DFT results

hybrid DFT (HSE06) predicts that CdHg₂Zn₂S₅ (Cm) has an average distance from Hg to its 4 nearest neighbors of 2.554 Å and an average distance from Cd to its 4 nearest neighbors of 2.540 Å. DFT (PBEsol) gives ZnHg3S2Se2 (C2) an average distance from Hg to its 4 nearest neighbors of 2.603 Å and an average distance from Zn to its 4 nearest neighbors of 2.391 Å. hybrid DFT (HSE06) gives Cd4ZnHgS3Te3 (Cm) an average distance from Hg to its 4 nearest neighbors of 2.693 Å and an average distance from Zn to its 4 nearest neighbors of 2.512 Å. DFT (PBEsol) predicts that Zn₃HgS₂Se₂ (C2) has an average distance from Hg to its 4 nearest neighbors of 2.585 Å and an average distance from Zn to its 4 nearest neighbors of 2.389 Å.